At the r2SCAN level, tetragonal Y4Au3Zn [P4/mmm, No. 123] shows an electronic density of states near the Fermi level (within about 0.4 eV) of 0.596 states/eV per atom.

According to PET-OMat-S (machine-learned potential), hexagonal Y2Ir6Al3B [P-6m2, No. 187] (remark: doubtful: the cell and its end members may not have kept one structure) has a ΔH_mix relative to YIr3B2 (P6/mmm) and YIr3Al2 (P6/mmm) of 66.89 meV/atom.

At the rVV10 level, rhombohedral InAlSe3 [R3m, No. 160] shows a C13 of 16.62 GPa, a C33 of 45.54 GPa, a C44 of 8.15 GPa and a ν_VRH of 0.304.

At the r2SCAN level, As_Mg in pseudobrookite MgTi2O5 (1 in 6) shows a net magnetic moment of the simulation cell (spin only) of 1 μB and a maximum spin magnetic moment on a single atom of 0.158 μB.

According to EV93, the (110) surface of CdHgTe2 [I-42d] (13.8 Å film) has an ionization energy of 4.78 eV.

According to PBEsol, In_i (q = 0) in cubic La6In2C [Fm-3m, No. 225] (36-atom cell) has an electronic density of states near the Fermi level (within about 0.4 eV) of 0.983 states/eV per atom.

According to PBEsol, Si_Ag (q = 0) in orthorhombic BaAgSi [Immm, No. 71] (24-atom cell) has an electronic density of states near the Fermi level (within about 0.4 eV) of 0.592 states/eV per atom.

According to SCAN+rVV10, Fe_Sc in orthorhombic perovskite YScO3 (12.5% Fe) (remark: doubtful: the run may have ended in a false, metastable or unconverged electronic or spin state) has a net magnetic moment of the simulation cell (spin only) of 1.003 μB and a maximum spin magnetic moment on a single atom of 0.968 μB.